* monoclinic Na2YScSe4 (P2/m, #10): DFT (r2SCAN) mean nearest-neighbour (NN) distance of selenium for a coordination number of 6 2.902 angstrom
* MgPbSn4Se3S3 (P2/m): DFT (PBEsol) mean nearest-neighbour (NN) distance of selenium for a coordination number of 6 2.910 angstrom, mean nearest-neighbour (NN) distance of sulfur for a coordination number of 6 2.911 angstrom
* monoclinic Pb6Se5 (C2/m, #12): DFT (r2SCAN) mean nearest-neighbour (NN) distance of selenium for a coordination number of 6 3.064 angstrom